Simulation summary

compound  symmetry  case  theory  remark  e²qQ/h of ⁴⁷Ti [MHz]
rutile titania  P42/mnm, No. 136  palladium-on-titanium substitution (Pd_Ti), charge -2, spin 1, about D2h symmetry, nucleus: Ti with 6 O at 1.86 to 2.01 Å, 2.93 Å from the atom with the most spin, mean of 2 alike  DD-PBE0 on HSE06 geometries  not checked against measurements  26.0